Calculated properties

- rhombohedral CaBi2HfO6 (R3, rhombohedral), biaxial ε∥ = -3.6%, (0001) plane: r²SCAN average in-plane normal stress (+ tensile, − compressive) -8.534 GPa
- rhombohedral Zn2Ga3AlO8 (R-3m, rhombohedral), biaxial ε∥ = -3%, (0001) plane: PBEsol average in-plane normal stress (+ tensile, − compressive) -12.98 GPa
- rhombohedral Nb2W5 (R-3m, rhombohedral), biaxial ε∥ = +0.5%, (0001) plane: HSE06 (remark: doubtful: differences from other cells or methods may come from unequal k-meshes, smearings or other settings) average in-plane normal stress (+ tensile, − compressive) 1.635 GPa
- tetragonal MgAlIn2 (I-4m2, tetragonal), +3% biaxial (001) strain at constant perpendicular cell length: HSE06 average in-plane normal stress (+ tensile, − compressive) 3.052 GPa
- rhombohedral Sn3Si4C3 (R3m, rhombohedral), biaxial ε∥ = +1%, (0001) plane: r²SCAN+SOC average in-plane normal stress (+ tensile, − compressive) 1.755 GPa
- orthorhombic AgAuSn8 (C222, orthorhombic), +2% biaxial (100) strain at constant perpendicular cell length: HSE06 average in-plane normal stress (+ tensile, − compressive) 2.222 GPa
- cubic tungsten triselenide (WSe3) (Pm-3m, cubic), biaxial ε∥ = +0.8%, (001) plane: PBEsol average in-plane normal stress (+ tensile, − compressive) 1.249 GPa
- rhombohedral InGa3P3As (R3m, rhombohedral), biaxial ε∥ = -1%, (0001) plane: MS0 average in-plane normal stress (+ tensile, − compressive) -1.759 GPa
- monoclinic Mo3SSe4Te (Cm, monoclinic), -3.6% biaxial (100) strain at constant perpendicular cell length: r²SCAN+D3(BJ) average in-plane normal stress (+ tensile, − compressive) -7.188 GPa
- monoclinic In2SnBi2 (C2/m, monoclinic), biaxial ε∥ = +1%, (100) plane: r²SCAN average in-plane normal stress (+ tensile, − compressive) 0.478 GPa
- rhombohedral CdZn3O4 (R3m, rhombohedral), biaxial ε∥ = -2.4%, (11-20) plane: PBEsol average in-plane normal stress (+ tensile, − compressive) -4.057 GPa
- orthorhombic Cs4Cu3Ag (Pmm2, orthorhombic), biaxial ε∥ = +2%, (001) plane: vdW-DF-cx average in-plane normal stress (+ tensile, − compressive) 0.418 GPa
- rhombohedral Ba3Lu4O9 (R32, rhombohedral), biaxial ε∥ = -2%, (0001) plane: r²SCAN average in-plane normal stress (+ tensile, − compressive) -5.617 GPa
- In2GaTe3 (P-3m1), -2% biaxial strain in the (0001) plane: r²SCAN average in-plane normal stress (+ tensile, − compressive) -1.455 GPa
- trigonal GaB2P3 (P3m1, trigonal), biaxial ε∥ = -0.8%, (0001) plane: PBEsol (remark: doubtful: the k-mesh, or the interpolation on it, may be too coarse) average in-plane normal stress (+ tensile, − compressive) -1.439 GPa
- orthorhombic Sr2TaNO3 (Cmcm, orthorhombic), biaxial ε∥ = -2.4%, (010) plane: PBEsol average in-plane normal stress (+ tensile, − compressive) -6.801 GPa
- monoclinic Ag3As11 (Cm, monoclinic), biaxial ε∥ = +2%, (001) plane: HSE06 (remark: doubtful: a label or description may not fit the structure that was computed) average in-plane normal stress (+ tensile, − compressive) 1.324 GPa
- Zn3MoN4 (Pmn21), -3% biaxial strain in the (001) plane, other dimensions held: PBEsol average in-plane normal stress (+ tensile, − compressive) -12.45 GPa
- rhombohedral Sb2S2Se (R-3m, rhombohedral), -2.25% biaxial (0001) strain at constant perpendicular cell length: r²SCAN+rVV10 average in-plane normal stress (+ tensile, − compressive) -3.150 GPa
- tiemannite (mercury selenide), +2% biaxial (110) strain at constant perpendicular cell length: TPSSh average in-plane normal stress (+ tensile, − compressive) 1.913 GPa
- Sn3Pb2Si3 (P3m1), +1% biaxial strain in the (10-10) plane: PBEsol+D3(BJ) (remark: doubtful: the k-mesh, or the interpolation on it, may be too coarse) average in-plane normal stress (+ tensile, − compressive) 0.841 GPa
- orthorhombic Pb3CdTe4 (Pmmm, orthorhombic), biaxial ε∥ = -2%, (001) plane: HSE06 average in-plane normal stress (+ tensile, − compressive) -1.843 GPa
- InGaNAs (R3m), -2% biaxial strain in the (0001) plane: PBEsol average in-plane normal stress (+ tensile, − compressive) -3.082 GPa
- trigonal ZrSn2S5Se (P3m1, trigonal), biaxial ε∥ = -0.8%, (0001) plane: SCAN+rVV10 average in-plane normal stress (+ tensile, − compressive) -1.323 GPa
- BN (Fmm2), +2% biaxial strain in the (010) plane, other dimensions held: r²SCAN+rVV10 average in-plane normal stress (+ tensile, − compressive) 20.52 GPa
- Bi2O2S (P-3m1), +2% biaxial strain in the (0001) plane: SOGGA11 average in-plane normal stress (+ tensile, − compressive) 2.421 GPa
- orthorhombic Sc6AlN7 (Immm, orthorhombic), +1.6% biaxial (001) strain at constant perpendicular cell length: PBEsol average in-plane normal stress (+ tensile, − compressive) 8.108 GPa
- rhombohedral Zn3MoO6 (R3, rhombohedral), biaxial ε∥ = +2%, (0001) plane: r²SCAN (remark: doubtful: two programs disagree under PBEsol) average in-plane normal stress (+ tensile, − compressive) 2.277 GPa
- trigonal Sn4Ge7Si (P3m1, trigonal), -3% biaxial (0001) strain at constant perpendicular cell length: r²SCAN average in-plane normal stress (+ tensile, − compressive) -4.843 GPa
- monoclinic SnMo2S5Se (Cm, monoclinic), biaxial ε∥ = -3%, (001) plane: LDA average in-plane normal stress (+ tensile, − compressive) -3.466 GPa
- cubic sodium (Na) (Im-3m, cubic), biaxial ε∥ = -2.25%, (111) plane: HISS (remark: doubtful: differences from other cells or methods may come from unequal k-meshes, smearings or other settings) average in-plane normal stress (+ tensile, − compressive) -0.445 GPa
- hexagonal CaBi (P63/mmc, hexagonal), biaxial ε∥ = -0.8%, (0001) plane: HSE06 average in-plane normal stress (+ tensile, − compressive) -0.728 GPa